First-principles data

acetic acid adsorbed on bare tetragonal SrTiO3(001), SrO-ended (coverage 0.83 per nm², reacted: split into C2H3O2 (on Sr) and H (on O), 1 O-H bond opened) was studied in r²SCAN+rVV10 (remark: the real surface's reconstruction is left out; other products may be lower), where its reactive adsorption energy from the gas (negative if exothermic) equals -2.62 eV. pentakis(dimethylamino)tantalum on bare titanium (0001) (coverage 0.84 per nm², reacted: split into TaC8H25N4 (on Ti), C2H4N (on Ti) and H (on Ti), 1 Ta-N and 2 C-H bonds opened and 1 Ta-H bond formed) was studied in r²SCAN+rVV10 (remark: this method missed its lab check; the slab's magnetism is unchecked; the slab's magnetism is probably much exaggerated; other products may be lower), where its reactive adsorption energy from the gas (negative if exothermic) equals -5.84 eV. Within ωB97M-V//r²SCAN+rVV10, GaMe3 adsorbed on GaAs(110), with one OH on each top Ga and one H on each top As (coverage 0.74 per nm², reacted: split into GaC2H7O (with OH from the surface, unbound) and CH3 (on Ga), 1 Ga-C bond opened) (remark: not checked against measurements; the surface is metastable, as it has a lower form; other products may be lower) is found to have a reactive adsorption energy from the gas (negative if exothermic) of -1.50 eV. Within ωB97M-V//r²SCAN+rVV10, Zr(NEtMe)4 adsorbed on β-Si3N4(0001) with 6.0 OH and 6.0 NH per nm² (coverage 0.67 per nm², reacted: ZrC12H33N4 (with H from the surface, on O)) (remark: not checked against measurements; the surface is metastable, as it has a lower form; other products may be lower) is found to have a reactive adsorption energy from the gas (negative if exothermic) of -2.13 eV. Within HSE06-D3//r²SCAN+rVV10, SiH2Cl2 on bare TiO2 anatase (001) (coverage 0.78 per nm², reacted: split into SiH2Cl (on O and Ti) and Cl (on Ti), 1 Si-Cl bond opened) (remark: not checked against measurements; the real surface's reconstruction is left out; the surface is metastable, as it has a lower form; other products may be lower) is found to have a reactive adsorption energy from the gas (negative if exothermic) of -2.90 eV. Within RPBE-D3//r²SCAN+rVV10, NH2 adsorbed on Ge(110)-(1×1)-H with monolayer H termination of the top Ge atoms (coverage 0.74 per nm², reacted: NH3 (with H from the surface, unbound)) (remark: not checked against measurements; other products may be lower) is found to have a reactive adsorption energy from the gas (negative if exothermic) of -1.98 eV. BCl3 on GaN(10-10) with full OH coverage of the top Ga atoms and full H coverage of the top N atoms (one per atom) (coverage 1.01 per nm², reacted: split into BOHCl2 (with OH from the surface, unbound) and Cl (on Ga), 1 B-Cl bond opened) was studied in rev-vdW-DF2//r²SCAN+rVV10 (remark: not checked against measurements; other products may be lower), where its reactive adsorption energy from the gas (negative if exothermic) equals -1.77 eV. Within ωB97M-V//r²SCAN+rVV10, Cl2 adsorbed on hydroxylated wurtzite ZnO(0001) with 5.6 bridging OH per nm² (coverage 0.92 per nm², reacted: split into Cl (on Zn) and Cl (on O and Zn), 1 Cl-Cl bond opened) (remark: not checked against measurements; the slab has an unscreened polarization field; other products may be lower) is found to have a reactive adsorption energy from the gas (negative if exothermic) of -2.14 eV. RuO4 adsorbed on Si(110)-(1×1)-H with monolayer H termination of the top Si atoms (coverage 0.80 per nm², reacted: split into RuO3H (with H from the surface, on Si) and O (on Si), 1 Ru-O bond opened) was studied in HSE06-D3//r²SCAN+rVV10 (remark: not checked against measurements; other products may be lower), where its reactive adsorption energy from the gas (negative if exothermic) equals -6.64 eV. Within RPBE-D3//r²SCAN+rVV10, SiH2(NEt2)2 adsorbed on fluorinated bixbyite In2O3(111), with 3.4 bridging F per nm² (coverage 0.56 per nm², reacted: its Si on 1 O, rearranged, and in the adsorbate 1 Si-H bond opened and 1 N-H bond formed) (remark: not checked against measurements; electrons probably enter the slab's conduction band, so it's sensitive to the cell and method; other products may be lower) is found to have a reactive adsorption energy from the gas (negative if exothermic) of -2.68 eV. Within r²SCAN+rVV10, the HBr/amorphous HfO2 adsorption system with a bare substrate (coverage 0.84 per nm², reacted: split into Br (on Hf) and H (on O), 1 Br-H bond opened) (remark: not checked against measurements; one small patch, and a learned potential made the glass; other products may be lower) is found to have a reactive adsorption energy from the gas (negative if exothermic) of -2.77 eV. the BCl3/amorphous Al2O3 adsorption system with a bare substrate (coverage 0.90 per nm², reacted: split into BCl2 (on Al and O) and Cl (on Al), 1 B-Cl bond opened) was studied in rev-vdW-DF2//r²SCAN+rVV10 (remark: not checked against measurements; one small patch, and a learned potential made the glass; other products may be lower), where its reactive adsorption energy from the gas (negative if exothermic) equals -2.96 eV.